First-principles data

Within r2SCAN ΔSCF on r2SCAN+rVV10 geometries, an N atom (bonded to 2 C and Sn; one of 2 alike) of intact adsorbed Sn(NMe2)4 on bare monoclinic HfO2(-111) (coverage 0.76 per nm²) (remark: not checked against measurements) is found to have a ΔBE(N 1s) relative to N bound to 2 C and Sn in TDMASn vapor of -0.94 eV, a N 1s core-level shift in the initial-state approximation, referenced to N bonded to 2 C and Sn in gaseous tetrakis(dimethylamino)tin of -0.08 eV and a final-state (screening) part of the N 1s shift relative to N bonded to 2 C and Sn in gaseous Sn(NMe2)4 of -0.86 eV.